First-principles data

Q: What does r2SCAN+rVV10 give for ML PtSe<sub>2</sub> on a TiC (100) electrode?
A: The work of adhesion W<sub>adh</sub> for rigid separation is 0.703 J m⁻², the interlayer distance is 2.716 Å, the work function Φ of the contact is 4.638 eV and the sheet-induced vacuum level shift is 0.120 eV.

Task: estimate the r2SCAN with HSE06 band edges result for TaSi on amorphous Al2O3 (remark: a learned potential made the glass; doubtful).
Answer: Schottky barrier height for holes 4.282 eV

Q: What does DFT (r2SCAN) give for amorphous Ta0.9Al0.1O2.4 on SiGe (remark: a learned potential made the glass; this method failed its lab check)?
A: The ρ (insulator) is 6.533 g/cm³ and the optical permittivity of the dielectric is 3.785.

Q: What does DFT (r2SCAN) give for a Co<sub>3</sub>Ni gate on a-ZrO<sub>2</sub> (remark: a learned potential made the glass; this method failed a lab check: effective work function on HfO₂)?
A: The effective metal work function is 4.316 eV.

Q: What does r2SCAN with HSE06 band edges give for a crystalline Ti<sub>3</sub>HfN<sub>4</sub> gate on a-ZrO<sub>2</sub>, with 2 O/nm² at the interface (remark: a learned potential made the glass; doubtful)?
A: The Schottky barrier height for holes is 3.992 eV.

Q: What does HSE06 + SOC give for the In<sub>0.3125</sub>Ga<sub>0.6875</sub>P/Si<sub>0.125</sub>Ge<sub>0.875</sub> heterojunction on GaAs(110)?
A: The valence band discontinuity ΔE<sub>v</sub> (positive if higher in the first layer) is -0.889 eV, the computed band gap E<sub>g</sub> of the first layer is 1.924 eV and the computed band gap E<sub>g</sub> of the second layer is 0.764 eV.

Task: estimate the r2SCAN+rVV10 with HSE06 band edges result for Pnnm CrB<sub>4</sub> (100) on P-3m1 Nd<sub>2</sub>O<sub>2</sub>Se (01-11) (remark: this method failed a lab check: a barrier's change between two metals on one substrate; 4f levels left out).
Answer: Schottky barrier height for electrons 0.93 eV and Schottky barrier height for holes 2.06 eV

Q: What does HSE06 + SOC give for the Al<sub>0.875</sub>Ga<sub>0.125</sub>As<sub>0.9375</sub>P<sub>0.0625</sub>/GaAs heterojunction on GaAs(001)?
A: The conduction band discontinuity ΔE<sub>c</sub> (positive if higher in the second layer) is -0.132 eV, the valence band discontinuity ΔE<sub>v</sub> (positive if higher in the first layer) is -0.546 eV, the computed band gap E<sub>g</sub> of the first layer is 1.982 eV and the computed band gap E<sub>g</sub> of the second layer is 1.304 eV.

Task: estimate the r2SCAN+rVV10 result for P2<sub>1</sub>/c MoO<sub>2</sub> (100)/Pbam PbZrO<sub>3</sub> (011).
Answer: minimum atom–atom distance between film and substrate 1.97 Å and interface dipole potential step ΔV -0.01 eV

Task: estimate the DFT (r2SCAN) result for the Ga<sub>2</sub>AsP (001)–NiAs interface.
Answer: specific interface energy γ<sub>i</sub> 1.04 J m⁻²

Task: estimate the DFT (r2SCAN) result for amorphous SiO2/largely crystalline HfO2 with an oxide layer of 50% Ge and 50% Y (remark: a learned potential made the glass).
Answer: ΔV<sub>th</sub> -0.162 V, thickness increase 2.628 Å and energy relative to the crystalline oxide, normalised per cation 0.096 eV

Task: estimate the DFT (r2SCAN) result for the Si (110)–Zr<sub>2</sub>Ag interface.
Answer: specific interface energy γ<sub>i</sub> -0.95 J m⁻²

Q: What does r2SCAN with hybrid band edges give for a-Si<sub>0.9</sub>Al<sub>0.1</sub>O<sub>1.19</sub>N<sub>0.51</sub> in contact with 4H-SiC (remark: a learned potential made the glass; this method failed a lab check: barrier for electrons)?
A: The ΔE<sub>c</sub> (insulator relative to the semiconductor) is 2.289 eV.

Q: What does r2SCAN+rVV10 give for Fd-3m LiZn (110)/F-43m CuI (110) (remark: this method failed a lab check: work of separation)?
A: The W<sub>sep</sub> is 1.15 J m⁻².

Task: estimate the r2SCAN+rVV10 result for the Hf (0001)–Sb<sub>2</sub>O<sub>3</sub> (100) interface.
Answer: interfacial distance 2.04 Å

Task: estimate the r2SCAN+rVV10 result for P-4m2 Ga<sub>2</sub>AsP (112) [zincblende (110)]/Fd-3m Ge (110), coincidence cell 2.
Answer: W<sub>sep</sub> 2.17 J m⁻², d<sub>min</sub> across the interface 2.38 Å and interfacial dipole shift -0.11 eV

Q: What does r2SCAN+rVV10 give for the Co (0001)–MgGa<sub>2</sub>O<sub>4</sub> (001) interface (remark: this method failed a lab check: a work of adhesion's change between two substrates)?
A: The W<sub>sep</sub> is 1.03 J m⁻², the adhesion work (no more than twice the surface energy of the metal) is 1.03 J m⁻² and the θ<sub>c</sub> is 127 degrees.

Task: estimate the r2SCAN+rVV10 result for monolayer PtS2 on Zn(0001).
Answer: work of adhesion W<sub>adh</sub> for rigid separation 0.642 J m⁻², interlayer distance 2.822 Å, work function Φ of the contact 4.232 eV and sheet-induced vacuum level shift 0.664 eV

Task: estimate the DFT (r2SCAN) result for largely disordered Zr3V on amorphous HfO2 with 4.5 O/nm² between them (remark: a learned potential made the glass; this method failed its lab check).
Answer: effective metal work function 3.469 eV

Q: What does r2SCAN+rVV10 with HSE06 band edges give for R-3m CaCN2(01-12) on I-42m Cu2ZnGeSe4(001)?
A: The valence band discontinuity ΔE<sub>v</sub> (positive if higher in the film) is -1.37 eV and the conduction band discontinuity ΔE<sub>c</sub> (positive if higher in the film) is 2.69 eV.

Task: estimate the r2SCAN with HSE06 band edges result for V3Ir on GaAs(110) (remark: this method failed its lab check).
Answer: Schottky barrier height for electrons 0.63 eV and Schottky barrier height for holes 0.59 eV

Q: What does DFT (r2SCAN) give for the AlGaAs<sub>2</sub> (001)–NbC interface?
A: The specific interface energy γ<sub>i</sub> is 0.74 J m⁻².

Q: What does r2SCAN+rVV10 give for P6<sub>3</sub>/mmc Cr<sub>2</sub>AlC (10-10)/Fm-3m NaBr (100)?
A: The minimum atom–atom distance between film and substrate is 2.61 Å and the interface dipole potential step ΔV is 0.70 eV.

Q: What does r2SCAN+rVV10 with HSE06 band edges give for Cmcm TiSi2(001) on Cmcm TlI(111) (remark: this method failed a lab check: a barrier's change between two metals on one substrate)?
A: The Schottky barrier height for holes is 1.38 eV.

Task: estimate the r2SCAN+rVV10 result for R-3m AgInO<sub>2</sub> (11-20)/Fm-3m Li<sub>2</sub>O (111).
Answer: W<sub>sep</sub> 1.00 J m⁻², minimum atom–atom distance between film and substrate 1.90 Å and interface dipole potential step ΔV 1.58 eV

Q: What does r2SCAN+rVV10 give for the Zr (0001)–BaO-ended BaSnO<sub>3</sub> (001) interface?
A: The interfacial distance is 2.38 Å.

Q: What does r2SCAN+rVV10 give for C2/m CuNbO<sub>3</sub> (021)/P4/nmm NaMgAs (101)?
A: The W<sub>sep</sub> is 1.16 J m⁻², the minimum atom–atom distance between film and substrate is 1.99 Å and the interface dipole potential step ΔV is 1.28 eV.

Task: estimate the r2SCAN+rVV10 result for Pm-3m ScPt(110) on Amm2 BaTiO3(010).
Answer: minimum atom–atom distance between film and substrate 1.93 Å and interface dipole potential step ΔV 0.08 eV

Task: estimate the r2SCAN+rVV10 result for Pnma Sb<sub>2</sub>S<sub>3</sub> (100)/Fm-3m BaF<sub>2</sub> (111).
Answer: W<sub>sep</sub> 0.24 J m⁻², minimum atom–atom distance between film and substrate 2.59 Å and interface dipole potential step ΔV 0.23 eV

Q: What does r2SCAN+rVV10 give for P6<sub>3</sub>/mmc V<sub>2</sub>GaC (10-10)/F-43m InAs (110) (remark: this method failed a lab check: work of separation)?
A: The W<sub>sep</sub> is 1.03 J m⁻².

Q: What does DFT (r2SCAN) give for the β-Ga<sub>2</sub>O<sub>3</sub> (010)–NiAs interface?
A: The specific interface energy γ<sub>i</sub> is 1.68 J m⁻².

Q: What does r2SCAN with HSE06 band edges give for Nb3Sn on O-terminated diamond(110) (remark: this method failed its lab check)?
A: The Schottky barrier height for electrons is 3.69 eV and the Schottky barrier height for holes is 1.61 eV.